DFT results

InAs (F-43m) (in hydrostatic tension) was studied in r2SCAN, where its strain energy at 0.8% mean linear strain equals 2.9 meV per atom, its strain energy at 2% mean linear strain equals 17.1 meV per atom, its strain energy at 4% mean linear strain equals 63.7 meV per atom, its strain energy at 6% mean linear strain equals 133.5 meV per atom, its strain energy at 8% mean linear strain equals 221.1 meV per atom and its strain energy at 10% mean linear strain equals 322.4 meV per atom. Within r2SCAN, PtSi (Pnma) (MnP-type structure, axes b < a < c, in tension along [100], other stresses relaxed) (remark: in r2SCAN the structure is unstable, or nearly so, even before it's strained) is found to have a strain energy at 12.5% tensile strain of 79.1 meV per atom, a strain energy at 13.8% tensile strain of 89.8 meV per atom and a strain energy at 15% tensile strain of 100.0 meV per atom. Ni2Si (Pnma) (Co2Si-type structure, axes b < a < c, in tension along [001], other stresses relaxed) was studied in r2SCAN, where its strain energy at 15% tensile strain equals 98.7 meV per atom, its strain energy at 17.5% tensile strain equals 122.1 meV per atom, its strain energy at 18.3% tensile strain equals 129.8 meV per atom, its strain energy at 18.8% tensile strain equals 134.0 meV per atom and its strain energy at 19.1% tensile strain equals 137.0 meV per atom. An ordered alloy formed by replacing 1 out of every 8 N atoms with Si in TiN (Fm-3m) (neutral Ti8N7Si cell of symmetry Fm-3m, in tension along [100], other stresses relaxed) was studied in r2SCAN, where its strain energy at 15% tensile strain equals 193.2 meV per atom, its strain energy at 17.5% tensile strain equals 237.8 meV per atom and its strain energy at 20% tensile strain equals 280.3 meV per atom.